{"compound": "addition channel of the gas-phase CrO2Cl2 + SiH2Cl2 reaction leading to CrO(SiH2ClO)Cl3", "method": "ωB97X-D3(BJ)", "Hirshfeld charge q_Cr in reactant 1 [e]": 0.70, "R_Si–Cl (reacting bond in reactant 2) [Å]": 2.04, "MBO(Si–Cl) for the reacting bond in the second reactant": 1.18, "net atomic charge of Si in the second reactant from Hirshfeld analysis [e]": 0.35}